Calculated properties

| Compound | Symmetry | Theory | Crystal density [g/cm³] | Signed distance to the hull of all other phases (positive above) [meV per atom] | E$_{coh}$ [eV atom⁻¹] | Electronic density of states at the Fermi level N(E$_F$) [per eV per atom] |
|---|---|---|---|---|---|---|
| CdRe$_3$N$_6$ | R3, no. 146 | DFT-PBE | 9.40 | 238 | 5.37 | 0.16 |